Simulation summary

compound & space group & case & method & remark & result \\
\hline
an adlayer of CH2CHCHCH2 on Ir(100) & - & 1.19 nm² cell & rev-vdW-DF2 & - & Φ at 0.8 adsorbates per nm² 5.06 eV; average QTAIM (Bader) charge per adsorbate at 0.8 nm⁻² -0.10 e; Φ at 1.7 adsorbates per nm² 4.51 eV; average QTAIM (Bader) charge per adsorbate at 1.7 nm⁻² -0.16 e; Φ at 2.5 adsorbates per nm² 4.24 eV; average QTAIM (Bader) charge per adsorbate at 2.5 nm⁻² -0.22 e \\
initially clean Mo(100) after adsorption of 10.1 Br atoms per nm² & - & 0.79 nm^2 surface supercell & rev-vdW-DF2//r²SCAN+rVV10 & r2SCAN+rVV10 missed its lab check on level shifts; r2SCAN+rVV10's magnetism here may be an artefact & electron work function 4.77 eV; change in work function from the unmodified surface 0.42 eV \\
hexagonal MoP & P6̄m2 & self-supporting film (orientation (101̄0), thickness 1.12 nm), 8 atomic layers thick, inequivalent surfaces, P-terminated top covered by an ordered oxygen overlayer at 9.7 atoms nm⁻² & PBEsol on rescaled r²SCAN geometries & this method missed its lab check on elements' work functions & electron work function W, mean of the top and bottom sides 5.55 eV \\
orthorhombic PdSi & Pnma & self-supporting film (orientation (100), thickness 0.56 nm), 8 atomic layers, Si termination top and bottom, bulk-truncated d12(Si–Pd) = 0.97 Å & PBEsol on rescaled r²SCAN geometries & this method missed its lab check on elements' work functions & Φ 5.01 eV \\
TiAl & P4/mmm & free-standing 2.95 nm thick (110) film, indices of the four-atom cell, 21 atomic layers, both faces Al-terminated & RPBE on rescaled r²SCAN geometries & this method missed its lab check on elements' work functions & Φ 4.06 eV \\
trigonal Ni₂Al₃ & P3̄m1 & free-standing [21̄1̄0] nanowire (d = 1.08 nm), wire stoichiometry Al₁₆Ni₁₁, 27 atoms in the 1D unit cell & RPBE on rescaled r²SCAN geometries & this method missed its lab check on elements' work functions & Φ 4.07 eV \\
cubic ZrN & Fm3̄m & free-standing [100] nanowire (d = 0.45 nm), wire stoichiometry Zr₃N₃, 6 atoms in the 1D unit cell & RPBE on rescaled r²SCAN geometries & this method missed its lab check on elements' work functions; run without spin, though it may be magnetic & Φ 2.54 eV \\
orthorhombic HfSi₂ & Cmcm & free-standing [001] nanowire (d = 0.92 nm), wire stoichiometry Hf₅Si₁₀, 15 atoms in the 1D unit cell & PBEsol on rescaled r²SCAN geometries & this method missed its lab check on elements' work functions; partly reconstructed from the ideal cut & Φ 4.37 eV \\
initially clean Cu(100) after adsorption of 1.0 S atoms per nm² & - & 1.01 nm^2 surface supercell & rev-vdW-DF2//r²SCAN+rVV10 & r2SCAN+rVV10 missed its lab check on level shifts & electron work function 4.92 eV; change in work function from the unmodified surface 0.17 eV \\
initially bare Ag(100), after adsorbing 24.1 F per nm² & - & 1.33 nm² cell & r²SCAN+rVV10 & a rebuilt layer, which a real surface needn't reach; this method missed its lab check on level shifts & electron work function 5.30 eV; change in work function from the unmodified surface 1.02 eV \\
initially bare TiN(100), after adsorbing 2.8 S per nm² & - & 0.71 nm² cell & RPBE//r²SCAN+rVV10 & a rebuilt layer, which a real surface needn't reach & electron work function 5.60 eV; change in work function from the unmodified surface 2.96 eV \\
adlayer of acac on Al/Cu-terminated θ-CuAl2(101) & - & 1.88 nm² cell, acac: acetylacetonate & rev-vdW-DF2 & - & Φ at 2.1 adsorbates per nm² 2.86 eV; average QTAIM (Bader) charge per adsorbate at 2.1 nm⁻² -1.07 e; Φ at 3.2 adsorbates per nm² 2.58 eV; average QTAIM (Bader) charge per adsorbate at 3.2 nm⁻² -1.57 e \\
H-adsorbed cubic TaN(100) (θ = 2.6 H/nm², initially adsorbate-free surface) & - & 0.77 nm^2 surface supercell & RPBE//r²SCAN+rVV10 & r2SCAN+rVV10's magnetism here may be an artefact; the starting surface has a lower form & electron work function 3.88 eV; change in work function from the unmodified surface 0.93 eV \\
initially bare Nb(110), after adsorbing 1.1 H per nm² & - & 0.92 nm² cell & r²SCAN+rVV10 & this method missed its lab check on level shifts & electron work function 4.66 eV; change in work function from the unmodified surface -0.03 eV \\
initially clean Ru(0001) after adsorption of 7.9 I atoms per nm² & - & 0.76 nm^2 surface supercell & r²SCAN+rVV10 & this method missed its lab check on level shifts & electron work function 4.43 eV; change in work function from the unmodified surface -0.65 eV \\
an adlayer of atomic F on Al-terminated D023-ZrAl3(110) & - & 1.47 nm² cell & rev-vdW-DF2 & the surface itself rearranges; lies above a mixture of thinner and denser layers in rev-vdW-DF2 & Φ at 8.2 adsorbates per nm² 4.57 eV; average QTAIM (Bader) charge per adsorbate at 8.2 nm⁻² -0.96 e; Φ at 10.2 adsorbates per nm² 5.06 eV; average QTAIM (Bader) charge per adsorbate at 10.2 nm⁻² -0.94 e; Φ at 12.2 adsorbates per nm² 4.70 eV; average QTAIM (Bader) charge per adsorbate at 12.2 nm⁻² -0.93 e \\
hexagonal Ti & P6₃/mmc & self-supporting film (orientation (0001), thickness 0.7 nm), 3-layer slab & RPBE on rescaled r²SCAN geometries & this method missed its lab check on elements' work functions & Φ 4.09 eV \\
hexagonal VSi₂ & P6₂22 & self-supporting film (orientation (0001), thickness 1.05 nm), 5-layer slab & RPBE on rescaled r²SCAN geometries & this method missed its lab check on elements' work functions & Φ 3.96 eV \\
F adsorbed on clean HfN(100), coverage 4.9 nm⁻² & - & 0.81 nm^2 surface supercell & rev-vdW-DF2//r²SCAN+rVV10 & r2SCAN+rVV10's magnetism here may be an artefact & electron work function 5.32 eV; change in work function from the unmodified surface 2.48 eV \\